Compound & Space group & System & Method & Remark & Result \\
\hline
CsRbKBi & #216 & - & HSE06 hybrid DFT & - & computed band gap 0.9 eV \\
GaAlY₄Si₄ & C2/m & - & DFT (PBEsol) & - & density of states within about 0.4 eV of the Fermi level 0.486 states/eV per atom; shear modulus (Hill average) 59.71 GPa; Young's modulus (Hill average) 147.2 GPa; highest zone-centre vibration of the computed cell 383.8 cm⁻¹; energy of mixing from Y2AlSi2 and Y2GaSi2 in the Immm structure 1.255 meV/atom; Poisson's ratio (Hill average) 0.233 \\
Sr$_{2}$PtPd$_{3}$ & #166 & +1.6% biaxial strain in the (10-10) plane, other dimensions held & r2SCAN meta-GGA & - & computed band gap 0.0 eV \\
NiGaO3 & P63/mmc & - & r2SCAN+SOC & - & density of states within about 0.2 eV of the Fermi level 0.236 states/eV per atom; largest spin moment on one atom 1.000 μB; largest orbital moment on one atom, in size 0.047 μB \\
CuC$_{2}$N$_{2}$Se$_{2}$ & #2 & on the lattice of CuC2N2S2 & rVV10 & - & lowest optical phonon at the zone centre (negative if imaginary) 48.17 cm⁻¹ \\
LuAuGe & #186 & -1% uniaxial strain along [1-100] & DFT (PBEsol) & - & mean transverse strain 0.373 % \\
GaAlB3N5 & R3m & -0.75% biaxial strain in the (0001) plane & r2SCAN meta-GGA & without LO-TO splitting & highest zone-center phonon 1242 cm-1 \\
SrCaHf$_{2}$O$_{6}$ & #26 & - & DFT (PBEsol) & - & computed smallest direct gap 4.292 eV \\
Ge2SnTe4 & C2/m & - & rev-vdW-DF2 & - & formation energy -0.1 eV/atom \\
CdZn$_{3}$W$_{4}$Se$_{16}$ & #3 & - & DFT-LDA & doubtful: it includes the strain energy of another functional's geometry & formation energy -0.2 eV/atom \\
trititanium aluminide & #139 & - & DFT (PBEsol) & without LO-TO splitting & highest zone-center phonon 331 cm-1 \\
Cd$_{2}$GaBiO$_{6}$ & #146 & - & DFT-LDA & doubtful: it includes the strain energy of another functional's geometry & formation energy -1.5 eV/atom \\
Y$_{2}$PdSn & #38 & - & HSE06 hybrid DFT & - & volume 25 Å³/atom \\
HgZn$_{3}$O$_{4}$ & #115 & - & DFT (PBEsol) & - & volume 13 Å³/atom \\
Ta$_{2}$PtPd & #65 & +1% biaxial strain in the (001) plane & r2SCAN meta-GGA & - & longest distance from Pt to its first shell of neighbours 2.868 Å; strain normal to the (001) plane -0.583 % \\
Ag2ZnSiO4 & Pc & -0.5% uniaxial strain along [001] & PET-MAD-S 1.6 (machine-learned potential) & - & energy relative to the unstrained cell 0.067 meV/atom; uniaxial stress, positive in tension -0.341 GPa \\